CsKSe (space group #62) by r²SCAN+rVV10 → cell volume per atom 37.5 A^3/atom
La2Au2As3 (space group #12) by r2SCAN → electronic density of states N(EF) with SO coupling 0.02 per eV per atom
K3Sr2US6 (space group #12) by r²SCAN+rVV10 → Bader partial charge averaged over K sites 0.81 e, Bader partial charge averaged over Sr sites 1.52 e, Bader partial charge averaged over U sites 2.21 e, Bader partial charge averaged over S sites -1.28 e
CrVSe3 (space group #148) by r2SCAN → Drude plasma frequency 0.62 eV, square root of the mean-square Fermi velocity 1.28 ×10⁵ m/s, product of resistivity and mean free path 191 ×10⁻¹⁶ Ω m², ωp,min 0.56 eV, largest principal plasma frequency 0.72 eV, ρ0λ along the best axis 183 ×10⁻¹⁶ Ω m²